Simulation summary

[r2SCAN ΔSCF on r2SCAN+rVV10 geometries] surface-hydroxylated anatase TiO2(001) (4.7 OH_t/nm²), N atom (bonded to 3 C, and to Ti of the surface) of intact adsorbed NEt3, surface coverage 0.78 nm⁻² (remark: the real surface's full reconstruction is left out; at best metastable, as a reacted form is lower): BE(N 1s) relative to E_vac of the surface prior to adsorption (single-line experimental calibration) = 404.58 eV
[PBE0-D3(BJ)//ωB97X-D3(BJ)] the gas-phase ion-pair formation e⁻ + Rh(NMe2)3 → Rh(NMe2)2⁻ + NMe2⁺ (rearranged) + e⁻ (remark: not checked against measurements; a ground state's spin is unsure): thermochemical threshold at 0 K = 7.33 eV
[HISS + transition-state theory with a kT/h prefactor] an O vacancy near the interface of SiO2 on Si(001), 0.0 Å into the Si from interface 1, total charge 0, reaction: Si-Si + NH3 → Si-NH2 + H-Si (remark: one path at one site in one model; the bonds that change differ from those named; may include a change elsewhere in the stack; more than one step, with one saddle converged; not checked against measurements): decadic logarithm of the forward rate constant in 1/s, corrected for zero-point energy, at 125 °C = -10.8, decadic logarithm of the forward rate constant in 1/s, corrected for zero-point energy, at 400 °C = -0.9, log10 kr (s⁻¹, ZPE-corrected, T = 125 °C) = -5.9, log10 kr (s⁻¹, ZPE-corrected, T = 400 °C) = 2.0
[optB88-vdW on rev-vdW-DF2 geometries] pristine AlN(10-10), ordered monolayer of the carboxylic acid C7H5F9O2 (R-COOH → RCOO* + H*, R = 1H,1H,2H,2H-perfluorohexyl, H* on a surface anion), areal density 3.24 nm⁻², 1-molecule supercell (remark: not checked against measurements): reaction energy per molecule relative to the uncoated surface and gas-phase molecules (negative = favorable) = -5.45 eV
[HSE06] baddeleyite-type HfO2, In–Zr defect pair (In_{Hf}–Zr_{Hf}), charge +1, spin 1, about C1 symmetry, nucleus: O with 3 Hf at 2.10 to 2.15 Å and 1 O at 2.32 Å, 5.05 Å from the atom with the most spin: a_iso(¹⁷O) = -24.7 MHz, ¹⁷O dipolar hyperfine coupling T (A∥ = a_iso + 2T) = -26.5 MHz, eQV_zz/h at the ¹⁷O nucleus = -5.02 MHz, asymmetry of the EFG tensor = 0.28, atomic spin population (Voronoi partitioning) = 0.324 electrons, s-orbital spin population in the atom's PAW sphere = 0.008 electrons
[PBEsol on HSE06 geometries] diamond cubic Si in Fd-3m, Te–vacancy defect pair (Te_{Si}–Vac_{Si}), charge 0, spin 1, about C3v symmetry, nucleus: Si with 3 Si at 2.35 to 2.37 Å, with the most spin, mean of 3 alike (remark: the ground state is unsure): atomic spin population (Voronoi partitioning) = 0.299 electrons
[ωB97M-V//ωB97X-D3(BJ)] gas-phase dissociation V(NtBu)H3 → VH3 + NtBu (remark: not checked against measurements; unsure, as CCSD(T) disagrees; the double hybrid and the other functionals disagree): energy required to break the bond at T = 0 K = 3.86 eV
[r2SCAN on HSE06 geometries] α-quartz SiO2 in P3221, S on O's site next to Zr on Si's site, charge +1, spin 1/2, about C1 symmetry, nucleus: O with 1 Si at 1.61 Å and 1 Zr at 1.90 Å, 2.91 Å from the atom with the most spin: eQV_zz/h at the ¹⁷O nucleus = -2.59 MHz, atomic spin population (Voronoi partitioning) = 0.019 electrons
[optB86b-vdW on r2SCAN geometries] Mo2C in Pbcn, Bi diffusion by exchange with a vacancy, Mo-site substitution plus Mo vacancy, a < c < b cell convention (remark: the same calculation in r2SCAN missed its lab check): diffusion activation energy at constant vacancy concentration = 1.99 eV
[DD-PBE0 on HSE06 geometries] alpha-Al2O3, C–Hf defect pair (C_{Al}–Hf_{Al}), charge +1, spin 1/2, about C3 symmetry, nucleus: O with 2 Al at 1.77 to 1.80 Å and 1 Hf at 1.99 Å, 2.65 Å from the atom with the most spin, mean of 3 alike (remark: this charge is never the stable one): a_iso(¹⁷O) = -6.98 MHz, ¹⁷O dipolar hyperfine coupling T (A∥ = a_iso + 2T) = -3.02 MHz, eQV_zz/h at the ¹⁷O nucleus = -2.99 MHz, atomic spin population (Voronoi partitioning) = 0.019 electrons
[LAK] F replacing O in a stack of amorphous HfO2 and amorphous SiO2 between TiN(001) electrodes, O excess 1.7 nm⁻², 9.0 Å from the electrode's outer plane at interface 2 (with the amorphous SiO2) and 1.8 Å from the boundary between the oxides, in the amorphous SiO2, at a site bonded to 2 Si, 8.6×10¹³ per cm² (remark: one site in one model; another charge is nearly as low): equilibrium defect charge state at the electrode's Fermi level = 1 e, Bader electron transfer from the defect to the electrode = 0.48, QTAIM atomic charge of F = -0.89 e
[RPBE//r2SCAN+rVV10] TiN(111) surface with every next-layer N site occupied by NH, reaction N-H* + ZrCl4 → N-ZrCl3* + HCl (first ligand exchange), 0.93 nm² supercell (remark: r2SCAN+rVV10 missed its lab check on barriers): activation energy from the adsorbed state = 0.47 eV, ETS − E(separated reactants) = 0.79 eV, activation energy of the reverse reaction starting from the adsorbed products = 0.74 eV, energetic span of the reaction path, desorption included (largest rise from any state to a later one) = 0.79 eV
[r2SCAN+rVV10] ZrO2:(Si,Ce) in the polar Pca2₁ phase, on 3.12% and 3.12% of cation sites respectively, at zero stress, one Zr30SiCeO64 SQS realization, spatially uniform switching, roles of polar and spacer layers exchanged: mean anion displacement relative to the cations = 0.502 Å, path-averaged effective charge of an anion = -1.95 e
[LC-ωPBE-D3(BJ)/SMD//B3LYP-D4] acidic hydrolysis of Si(OH)3-OSi(NH2)3 (a SiON cluster model) at the Si-O bond by H3O⁺ in aqueous solution, extra explicit waters: 3, etchant: 1 M, mechanism: associative (remark: this method missed its lab check): reactant-complex free energy at 25 °C, referenced to the free reactants = -22.5 kJ mol⁻¹, Gibbs activation energy ΔG‡ of TS1 measured from the separate reactants (2 H transfers with formation of the Si-O bond, 25 °C) = 47.2 kJ mol⁻¹, G_rel of the intermediate (adduct, 25 °C, separated reactants as reference) = 29.2 kJ mol⁻¹, relative free energy of TS2 at 25 °C (Si-O cleavage, separated reactants taken as zero) = 75.8 kJ mol⁻¹, ΔG of the product complex vs. separated reactants (25 °C) = -1.9 kJ mol⁻¹
[LAK on r2SCAN geometries] amorphous indium zinc oxide with an atomic In:Zn ratio of 5:1, O atom (neighbours In at 2.12 Å (which has 6 O), In at 2.17 Å (5 O), In at 2.17 Å (5 O), In at 2.43 Å (6 O); 3.64 Å from the defect) at an O vacancy holding one H (charge +1; as H on metal; the missing O was bonded to 3 In; nearest metals In at 1.9 Å, In at 2.0 Å, In at 2.1 Å, Zn at 3.5 Å and In at 3.5 Å) (remark: such values missed their lab check; a learned potential made the glass): nuclear quadrupole coupling constant C_Q of ¹⁷O = 2.77 MHz, asymmetry ηQ of the quadrupole coupling tensor = 0.79
[HISS + one-dimensional multiphonon theory with HSE06 coupling] zinc blende GaAs, vacancy–H defect pair (Vac_{As}–H_{i}), μ_tot(q = -1) = 1 μB, μ_tot(q = -2) = 0 μB (remark: one charge is never the lowest (negative U); the same atoms are lower as another defect; one vibration describes it poorly; such values missed their lab check badly, and real capture can be far faster): electron capture cross-section σn at 300 K via direct multiphonon emission, defect charge q = -1 before capture = 6.9e-19 cm²
[PBE0-D3(BJ) on r2SCAN+rVV10 geometries] a-SiOCN (11 at.% H, Si40O40N18C10H14 supercell), reaction Si-N + H2S → Si-SH + H-N of one molecule with one Si-N bond, N bound to 3 Si is displaced from Si with 2 O and 2 N ligands, at a single representative 1.74 Å bond forming Si–N–Si angles of 107° and 124° (remark: the glass is a bond-switching model): calculated supercell bandgap at the Γ point prior to insertion of the molecule = 6.04 eV, calculated Eg (supercell, Γ, pre-reaction complex) = 6.04 eV, calculated Eg (Γ point, TS) = 5.22 eV, calculated Γ–Γ gap of the periodic cell in the product configuration = 5.58 eV
[HSE06] hafnon (HfSiO4), F–N defect pair (F_{O}–N_{O}), charge +1, spin 1/2, about Cs symmetry, nucleus: N with 1 Si at 1.74 Å and 2 Hf at 2.19 to 2.28 Å, part of the defect and with the most spin: isotropic hyperfine parameter A_iso of ¹⁴N = 23.2 MHz, dipolar hyperfine coupling T of ¹⁴N (A∥ = A_iso + 2T) = 39.0 MHz, e²Qq/h (¹⁴N) = 5.70 MHz, asymmetry of the EFG tensor = 0.24, atomic spin population (Voronoi partitioning) = 0.869 electrons, s-orbital spin population in the atom's PAW sphere = 0.019 electrons
[PBEsol on rescaled r2SCAN geometries] Ti2CN in I41/amd, F diffusing interstitially, stable configuration: substitutional F on the N sublattice plus the ejected N atom (remark: not checked against measurements; the lowest interstitial has a host atom off its site, which may take a high barrier to reach; in the undisturbed crystal it would dissolve less, bind to vacancies much more strongly and perhaps move faster; reaching this path from the most stable site may cost more): classical energy barrier to three-dimensional migration (no ZPE) = 2.72 eV, 3D diffusion barrier with r2SCAN zero-point correction = 2.72 eV
[rev-vdW-DF2] SiH3N(CH3)2 adsorbed on Si-terminated IrSi(011) (axes b < a < c) precovered with 7.6 Cl per nm², supercell area of 1.57 nm² (remark: this method missed its lab check on clean surfaces; it may split as it lands; a pose with a barely broken bond is lower; an adsorbed state may be short-lived; it binds differently on the clean surface): adsorption energy difference from the bare surface (positive if weaker) = 1.04 eV
[r2SCAN+rVV10] one Br atom on free-standing graphene with a divacancy whose 4 rim atoms are replaced by N and O in turn, saddle-point configuration for penetration (remark: bonds of the sheet break open): guest harmonic frequency ω (highest mode, sheet held rigid) = 292 cm⁻¹, 2nd highest harmonic vibrational frequency of the guest (sheet fixed) = 227 cm⁻¹
[HSE06 ΔSCF on r2SCAN geometries] amorphous indium gallium zinc oxide with an atomic ratio of In:Ga:Zn = 2:3:1, Ga atom (with a share of the trapped electrons; neighbours O at 1.89, 1.91 and 2.04 Å; nearest metal Zn at 2.62 Å; 1.51 Å from the defect) at an O vacancy (charge 0; the missing O was bonded to 2 Ga and 1 Zn; nearest metals Ga at 1.5 Å, Zn at 1.8 Å, In at 2.5 Å, Ga at 3.0 Å and Zn at 3.2 Å) (remark: not checked against measurements; a learned potential made the glass): Ga 2p XPS binding energy shift vs. the mean over Ga atoms in the defect-free film = -0.76 eV
[rev-vdW-DF2] gaseous Os(C8H10O)(acac)2 (C8H10O has SMILES C1=CC2CC=CC(C1)O2), from the crystal with space group P-1, 2 formula units per primitive cell, hypothetical packing copied from the Ru analogue: electric dipole moment = 4.27 D, lowest normal-mode frequency (harmonic) = 23 cm⁻¹, ⟨Os–O⟩ = 2.087 Å, ⟨Os–C⟩ = 2.168 Å
[HSE06] monoclinic ZrO2 in P21/c, C–Sc defect pair (C_{O}–Sc_{Zr}), charge 0, spin 1/2, on the O site with 3 Zr at a mean 2.09 Å, about C1 symmetry, nucleus: O with 1 C at 1.41 Å, 1 Sc at 2.12 Å and 2 Zr at 2.14 to 2.76 Å, 1.41 Å from the atom with the most spin (remark: this charge is never the stable one): spin-up minus spin-down p occupation in the atom's PAW sphere = 0.060 electrons